{"formula": "PtPdS2(100) slab", "sg": "P2/m, monoclinic", "case": "film 15.3 angstroms in thickness", "xc": "HSEsol", "remark": "doubtful: the step to a band edge, which was taken from another method's bands, may not hold here", "IP [eV]": 6.3}
{"formula": "Ga6Te2SeS3", "case": "2D form", "xc": "PBEsol", "IP [eV]": 5.7}
{"formula": "ordered Sn0.5Ge0.5Te(010) slab", "sg": "Cm, monoclinic", "case": "film 12.9 angstroms in thickness", "xc": "revPBE", "IP [eV]": 4.6}
{"formula": "BiSbSeTe2", "sg": "R3m, rhombohedral", "case": "2D form, 2-layer-thick film", "xc": "HSE06@PBE", "remark": "doubtful", "IP [eV]": 4.8}
{"formula": "2H-tungsten telluride", "case": "2D form, 3-layer-thick film", "xc": "vdW-DF2", "IP [eV]": 4.9}
{"formula": "Al2GaCaAs(11-20) slab", "sg": "P3m1, trigonal", "case": "film 8.5 angstroms in thickness", "xc": "PBE", "IP [eV]": 3.7}
{"formula": "GeSi5(100) slab", "sg": "I-4m2, tetragonal", "case": "slab thickness 7.8 Å, H-passivated", "xc": "HSE06@PBE", "IP [eV]": 5.1}
{"formula": "alpha-alane(11-20) slab", "case": "film 4.5 angstroms in thickness", "xc": "PBE+D3", "IP [eV]": 6.4}
{"formula": "BP", "sg": "P63/mmc", "case": "sheet, 3 layers", "xc": "r²SCAN", "IP [eV]": 5.3}
{"formula": "CdHgBr4", "case": "sheet", "xc": "PBEsol+D3(BJ)", "IP [eV]": 6.9}
{"formula": "In2NAs(100) slab", "sg": "Pmn21, orthorhombic", "case": "film 3.9 angstroms in thickness", "xc": "PBE+D3(BJ)", "IP [eV]": 5.1}
{"formula": "ordered Sn0.25Si0.75(001) slab", "sg": "Cmcm, orthorhombic", "case": "slab thickness 8.0 Å, H-passivated", "xc": "PBEsol", "IP [eV]": 4.7}
{"formula": "ordered Sn0.5Ge0.5Sb2Te4", "sg": "C2/m, monoclinic", "case": "2D form, 2-layer-thick film", "xc": "HSE06@PBE", "IP [eV]": 4.7}
{"formula": "ordered Ge0.5Si0.5CrTe3", "sg": "R3, rhombohedral", "case": "2D form, 2-layer-thick film", "xc": "r²SCAN", "IP [eV]": 5.1}
{"formula": "zinc-blende SiGe", "sg": "F-43m", "case": "(110) surface, 6.0 Å film, hydrogen-capped", "xc": "LDA", "IP [eV]": 4.5}
{"formula": "ordered CdS0.5Se0.5(11-20) slab", "sg": "R3m, rhombohedral", "case": "film 4.3 angstroms in thickness", "xc": "HSE06", "IP [eV]": 6.5}
{"formula": "ordered Cd0.6Hg0.4S0.8Se0.2(11-20) slab", "sg": "R3m, rhombohedral", "case": "film 6.4 angstroms in thickness", "xc": "PBEsol+D3", "IP [eV]": 5.6}
{"formula": "HfZrO4", "sg": "Pmmn", "case": "(100) surface, 5.4 Å film", "xc": "PBEsol", "IP [eV]": 4.7}
{"formula": "ordered AlP0.75As0.25(010) slab", "sg": "Cm, monoclinic", "case": "film 9.8 angstroms in thickness", "xc": "PBE+D3(BJ)", "IP [eV]": 5.6}
{"formula": "aluminium tantalate", "case": "(001)-cut slab, t ≈ 10 Å, outermost O atoms replaced with Se", "xc": "HSEsol", "IP [eV]": 6.6}
{"formula": "MnBi2Te4", "sg": "R-3m", "case": "sheet, 2 layers", "xc": "r2SCAN+rVV10", "remark": "not the ground state", "IP [eV]": 4.7}
{"formula": "ordered In0.5Ga0.5N(100) slab", "sg": "Pmn21, orthorhombic", "case": "film 5.1 angstroms in thickness", "xc": "HSE06@PBE", "IP [eV]": 6.1}
{"formula": "ordered AlP0.25As0.5Sb0.25(010) slab", "sg": "Cm, monoclinic", "case": "film 8.1 angstroms in thickness", "xc": "optB88-vdW", "IP [eV]": 5.3}
{"formula": "SiC2", "sg": "P-3m1", "case": "(11-20) surface, 4.4 Å film", "xc": "RPBE", "IP [eV]": 4.7}
{"formula": "Ni2SrAs2(101) slab", "sg": "I4/mmm, tetragonal", "case": "film 3.9 angstroms in thickness", "xc": "rVV10", "IP [eV]": 4.7}
{"formula": "ordered Hf0.5Ti0.5O2(110) slab", "sg": "I41md, tetragonal", "case": "film 9.4 angstroms in thickness", "xc": "HSE06", "IP [eV]": 8.7}
{"formula": "orthorhombic strontium hafnate(100) slab", "sg": "Pnma, orthorhombic", "case": "film 8.7 angstroms in thickness", "xc": "r2SCAN+D3(BJ)-ATM", "IP [eV]": 6.1}
{"formula": "antimony(III) telluride", "sg": "R-3m, rhombohedral", "case": "2D form, 2-layer-thick film", "xc": "r2SCAN+rVV10", "IP [eV]": 4.7}
{"formula": "Sn2S3Se", "sg": "Pm", "case": "sheet, 2 layers", "xc": "LDA", "remark": "doubtful", "IP [eV]": 6.3}
{"formula": "GaAlPSb", "sg": "P3m1", "case": "(11-20) surface, 4.1 Å film", "xc": "revPBE", "IP [eV]": 5.4}
{"formula": "InBP2(11-20) slab", "sg": "R3m, rhombohedral", "case": "film 7.3 angstroms in thickness", "xc": "PBEsol", "IP [eV]": 5.0}
{"formula": "In6P3SbAs2(10-10) slab", "sg": "P31m, trigonal", "case": "film 12.8 angstroms in thickness", "xc": "PBEsol", "IP [eV]": 5.0}